| formula | symmetry | method | remark | ΔE relative to the I4̄2m configuration [meV atom⁻¹] |
|---|---|---|---|---|
| Al4PAs3 | Amm2 | MACE-MPA-0 (machine-learned potential) | - | 6.661 |
| tetragonal Al₂BiLaO₆ | P4/nbm | HSEsol | doubtful: it includes the strain energy of another functional's geometry | 2.795 |